Simulation summary

PBEsol run on InLiSn [F-43m] finished: density of states within about 0.2 eV of the Fermi level = 0.422 states/eV per atom, mean Fermi velocity = 11.31 10⁵ m/s, Drude plasma energy (mean over directions) = 8.037 eV, resistivity times mean free path, ρλ (mean over directions) = 9.054 10⁻¹⁶ Ω m²
DD-r2SCANH run on SrN3Br [P21/m], on the lattice of SrN3Cl finished: calculated smallest direct gap = 6.391 eV